trigonal hafnium dioxide (P3121); AM05+U; mean electron mass 0.62 m_e
orthorhombic CaPb2Hf3O9 (Cmmm), at p = 3 GPa; vdW-DF-cx; mean electron mass 0.56 m_e
monoclinic BaAs2O6 (C2/c); DFT (PBEsol); mean electron mass 0.47 m_e
cubic aluminium nitride (Fm-3m), ε_[001] = +0.75%, uniaxial; rVV10; mean electron mass 0.38 m_e
Zn7S3Te4 (R3m); r2SCAN meta-GGA; mean electron mass 0.16 m_e
monoclinic Sc3GaAl4N8 (Cm), (010) biaxial strain, ε = -2%; r2SCAN meta-GGA; mean electron mass 0.35 m_e
C3H5N9 (P-1), -1.5% biaxial strain in the (001) plane; r2SCAN+D3(BJ)-ATM; mean electron mass 2.35 m_e
orthorhombic bismuth orthoniobate (Cmc21), (001) biaxial strain, ε = -0.75%; r2SCAN meta-GGA; mean electron mass 0.86 m_e